DFT results

a-InGaO (In:Ga = 2:1), O atom (bonded to 4 In; 3.15 Å from the defect) at interstitial H (charge +1; as a hydroxyl; nearest metals Ga at 2.6 Å, In at 2.7 Å, In at 2.8 Å, In at 2.8 Å and Ga at 3.1 Å) / LAK on r²SCAN geometries (remark: such values missed their lab check; a learned potential made the glass) / oxygen-17 quadrupolar coupling C_Q: 2.46 MHz
a-GaZnO (Ga:Zn = 2:1), O atom (bonded to 2 Ga and 1 Zn; to 3 Ga without the defect; 1.82 Å from the defect) at an O vacancy (charge +2; the missing O was bonded to 2 Ga and 1 Zn; nearest metals Zn at 1.8 Å, Ga at 2.1 Å, Ga at 2.6 Å, Zn at 3.0 Å and Ga at 3.3 Å) / LAK on r²SCAN geometries (remark: such values missed their lab check; a learned potential made the glass) / oxygen-17 quadrupolar coupling C_Q: 5.08 MHz
a-GaZnO (Ga:Zn = 1:1), O atom (bonded to 2 Ga and 1 Zn; 2.87 Å from the defect) at interstitial H (charge -1; as H on metal; nearest metals Zn at 1.6 Å, Zn at 1.7 Å, Ga at 3.2 Å, Ga at 3.2 Å and Ga at 3.5 Å) / r2SCAN meta-GGA (remark: such values missed their lab check; a learned potential made the glass; usually not the lowest form at this charge; includes a lasting rearrangement of the glass) / oxygen-17 quadrupolar coupling C_Q: 5.07 MHz / electric-field-gradient (EFG) asymmetry η: 0.89
amorphous In-Ga-Zn oxide (In:Ga:Zn = 1:4:1), O atom (bonded to 2 In and 1 Ga; 2.52 Å from the defect) at an O vacancy (charge +2; the missing O was bonded to 1 In and 2 Ga; nearest metals In at 1.8 Å, Ga at 2.2 Å, Ga at 2.5 Å, In at 3.2 Å and Ga at 3.5 Å) / HSE06 on r²SCAN geometries (remark: such values missed their lab check; a learned potential made the glass; includes a lasting rearrangement of the glass) / oxygen-17 quadrupolar coupling C_Q: 7.16 MHz